First-principles data

Q: What does DFT (PBEsol) give for the band of the Si-Cl stretch of Cl bonded to Si (mixed with the Si-Si stretch of Si bonded to three Cl and Si; one mode per cell) at the reacting site after the step Si-H* + SiCl4 → Si-SiCl3* + HCl on Si(100)-(2×1)-H phase with all dimers doubly occupied as H–Si–Si–H (computational cell 1.2 nm² in area) (remark: the product may have lower forms)?
A: The harm. freq. is 539 cm^-1.

Task: estimate the r2SCAN+rVV10 result for the band of the Si-O stretch of O bonded to In and Si (one mode per cell) at the reacting site after the step O-H* + InMe3 → O-InMe2* + CH4 on hydroxylated (101) face of α-cristobalite SiO2 with 4.9 OH nm⁻² present as single silanols (computational cell 1.6 nm² in area) (remark: such values missed their lab check in r2SCAN+rVV10; the product may have lower forms).
Answer: harm. freq. 1016 cm^-1 and harmonic frequency with H replaced by D 1018 cm^-1